a-InGaZnO₄ obtained at a quenching rate of 3 K ps⁻¹, Ga atom (with a share of the trapped electrons; neighbours O at 1.86, 1.90 and 1.97 Å; nearest metal In at 2.72 Å; 3.58 Å from the defect) at interstitial H (charge -1; as a hydroxyl; nearest metals Ga at 2.6 Å, Ga at 2.6 Å, Zn at 3.1 Å, Zn at 3.1 Å and Zn at 3.2 Å)
functional: r2SCAN
remark: not checked against measurements; a learned potential made the glass; metals trap two of the electrons, and in HSE06 such forms are almost never as stable as charge +1; includes a lasting rearrangement of the glass; without the cell's charged background, about 0.2 eV higher per unit of positive charge; with the core hole its sign may differ
Ga 1s BE shift (initial state only) vs. mean Ga BE of the defect-free film: 0.31 eV
Ga 1s binding energy shift without final-state effects, relative to the same atom in the absence of the defect: 0.32 eV

glassy Ga₂O₃, Ga atom (bonded to 5 O; 3.71 Å from the defect) at an O vacancy holding one H (charge -1; as H on metal; the missing O was bonded to 3 Ga; nearest metals Ga at 1.7 Å, Ga at 1.8 Å, Ga at 2.5 Å, Ga at 3.0 Å and Ga at 3.7 Å)
functional: r2SCAN
remark: not checked against measurements; a learned potential made the glass; metals trap two of the electrons, and in HSE06 such forms are almost never as stable as charge +1; without the cell's charged background, about 0.2 eV higher per unit of positive charge; with the core hole its sign may differ
Ga 1s BE shift (initial state only) vs. mean Ga BE of the defect-free film: 0.00 eV
Ga 1s binding energy shift without final-state effects, relative to the same atom in the absence of the defect: -0.08 eV